Simulation summary

LiCuClBr (P3m1), (11-20) surface, 15.5 Å film; DFT-PBEsol; E_vac − E_CBM 3.20 eV
2H-silver cobalt oxide (P6₃/mmc), (112̄0) slab, 5.8 Å thick; DFT-PBE; E_vac − E_CBM 4.45 eV
Al3PSb2 (Imm2), (100) surface, 6.3 Å film; HSE06@PBE; E_vac − E_CBM 4.87 eV
CuPt-ordered GaAlAs2 (R3m), (11-20) surface, 6.0 Å film; HSE06@PBE; E_vac − E_CBM 4.71 eV
1T-tin disulfide, 2D slab, 1-layer slab; optB86b-vdW; E_vac − E_CBM 5.36 eV; vs lab value: SnS2 (P-3m1): electron affinity = 4.16 eV (single crystal, 300 K, slight surface contamination, possible band bending, XPS and IPES)
orthorhombic InGaAlAs₃ (Imm2), (010) slab, 8.2 Å thick; PBE+D3(BJ); E_vac − E_CBM 4.00 eV
monoclinic HfZrO₄ (HZO) (Pc), (010) slab, 5.3 Å thick; DFT-PBEsol; E_vac − E_CBM 3.28 eV
α-cristobalite SiO2 (P41212), (001) surface, 7.1 Å film; RPBE; E_vac − E_CBM 4.49 eV; vs lab value: SiO2 (phase not stated): electron affinity = 0.9 eV